DFT results

alpha-quartz SiO2 (P3221), Mg on Si's site next to interstitial Na, in its lowest form at each charge by HSEsol (remark: depends on the cell's size; not checked against measurements) -> pressure derivative of the (0/-1) level position above the valence-band maximum -10 meV/GPa, ∂(E$_{CBM}$ − ε(0/-1))/∂P 114 meV/GPa
amorphous indium-zinc oxide (5:1 In:Zn), O atom (bonded to 4 In; 2.81 Å from the defect) at interstitial H (charge +1; as a hydroxyl; nearest metals Zn at 2.5 Å, Zn at 2.5 Å, In at 2.7 Å, In at 2.7 Å and In at 2.8 Å) by HSE06 on r2SCAN geometries (remark: such values missed their lab check; a learned potential made the glass) -> electric quadrupole coupling constant C_Q of the O-17 nucleus 3.15 MHz
O_i point defect near the interface of a-HfO$_2$ on a-InGa$_3$Zn$_2$O$_8$, 0.3 Å from interface 1 on the a-InGa$_3$Zn$_2$O$_8$ side, q = +1: 1 O + 2 Zn neighbours, q = -2: 2 Hf + 2 Zn neighbours by HSE06 (remark: one site in one model) -> total spin magnetic moment (q = -1) 1 μ_B, length of the shortest bond formed by the O atom, with Zn, charge state -1 1.997 Å, intrinsic atomic orbital charge, O atom, q = -1 -0.73 e, largest Hirshfeld atomic magnetic moment, on O, in charge state -1 0.69 μ_B
amorphous indium-zinc oxide (1:2 In:Zn), O atom (bonded to 1 In and 3 Zn; 3.50 Å from the defect) at an O vacancy (charge +2; the missing O was bonded to 5 Zn; nearest metals Zn at 2.0 Å, Zn at 2.1 Å, Zn at 2.1 Å, Zn at 2.5 Å and Zn at 2.5 Å) by HSE06 on r2SCAN geometries (remark: such values missed their lab check; a learned potential made the glass; includes a lasting rearrangement of the glass) -> electric quadrupole coupling constant C_Q of the O-17 nucleus 2.00 MHz